Calculated properties

Re3K2As3 (P-6m2) by PBE => total magnetic moment per atom 0.00 μB/atom
V2FeSe4 (Cm) by HSE06 => total magnetic moment per atom 0.00 μB/atom
GaLa2Ge2 (C2/c) by r²SCAN => total magnetic moment per atom 0.11 μB/atom
Mo2Cr7N10 (P2/m) by r²SCAN => total magnetic moment per atom 0.00 μB/atom
Bi2YNaK2 (P-4m2) by r2SCAN+rVV10 => total magnetic moment per atom 0.00 μB/atom
CoH (P63mc) by r²SCAN => total magnetic moment per atom 0.81 μB/atom
Ru2SnSe2I4 (C2/m) by r²SCAN => total magnetic moment per atom 0.00 μB/atom
Al2Mo (P6222) by r²SCAN => total magnetic moment per atom 0.00 μB/atom
K3O3N (I4cm) by r²SCAN => total magnetic moment per atom 0.00 μB/atom
Tc2W2Pb3O13 (P1) by r²SCAN => total magnetic moment per atom 0.00 μB/atom
Pd3F10 (C2/m) by r²SCAN => total magnetic moment per atom 0.15 μB/atom
Sb (P4132) by PBE => total magnetic moment per atom 0.00 μB/atom
Sb2O3 (Fd-3m) by PBE => total magnetic moment per atom 0.00 μB/atom
Hf2ScRbO6 (P3m1) by r2SCAN+rVV10 => total magnetic moment per atom 0.00 μB/atom
half-Heusler IrNbGe (F-43m) by r²SCAN => total magnetic moment per atom 0.00 μB/atom
InAsO3 (R3m) by r²SCAN => total magnetic moment per atom 0.00 μB/atom